Computed values

1. Li2ZnSnS4 (Pc): r2SCAN+rVV10 direction-averaged hole mass mh (harmonic mean) 0.775 mₑ